Simulation summary

* ordered In0.75Al0.25Bi in Pm, No. 6: MACE-MPA-0 (machine-learned potential) formation energy per atom 0.03 eV per atom
* Ca3 Cu2 O5 in Immm, No. 71: AM05 formation energy per atom -2.08 eV per atom
* ordered InP0.25As0.25Sb0.5 in P-42m, No. 111: PBEsol formation energy per atom -0.10 eV per atom
* Ga2 N2 Nb1 Ti3 in P3m1, No. 156: SG4 formation energy per atom -1.21 eV per atom
* Cd6 S3 Se2 Te1 in C2/m, No. 12: PET-MAD-S 1.6 (machine-learned potential) formation energy per atom -0.64 eV per atom
* Au1 Ca2 Cu1 in P4/mmm, No. 123: PBEsol formation energy per atom -0.37 eV per atom
* Pd5SbGe in P4/mmm: r²SCAN formation energy per atom -0.46 eV per atom
* ordered Sn0.375Ge0.375Si0.25 in R3m, No. 160: PBEsol formation energy per atom 0.14 eV per atom
* ordered BeSn0.5Si0.5P2 in I-4, No. 82: SG4 formation energy per atom -0.27 eV per atom
* Y2Au2In in Cmmm: PET-MAD-S 1.6 (machine-learned potential) formation energy per atom -0.87 eV per atom
* La2Bi2O4SeS in Pm: r2SCAN+D4 formation energy per atom -2.25 eV per atom
* Sn4AsSbBr2 in P2/m: PET-OMat-S (machine-learned potential) formation energy per atom -0.31 eV per atom
* ordered InSn0.5Ge0.5Te2 in P2/m, No. 10: LDA formation energy per atom -0.22 eV per atom
* Al4 Ge2 La3 in P-62m, No. 189: SevenNet-l3i5 (machine-learned potential) formation energy per atom -0.63 eV per atom
* ordered Sn0.5Ge0.25Si0.25O2 in Imm2, No. 44: LDA (remark: doubtful: it includes the strain energy of another functional's geometry) formation energy per atom -2.21 eV per atom
* Cu1 In1 Si1 Te4 in I-4, No. 82: HSE06 formation energy per atom -0.28 eV per atom